Calculated properties

HSE gives a W(Hf)-Ba(Hf) pair in monoclinic hafnium(IV) oxide (charge -2, spin 1, about C1 symmetry, nucleus: Hf with 7 O at 2.04 to 2.24 Å, 3.35 Å from the atom with the most spin) (remark: hardly checked against measurements for such a metal; the isotropic part lacks core polarization) a principal ¹⁷⁷Hf hyperfine value (smallest in size) of 8.39 MHz, a principal ¹⁷⁷Hf hyperfine value (middle in size) of 8.86 MHz and a principal ¹⁷⁷Hf hyperfine value (largest in size) of 9.39 MHz.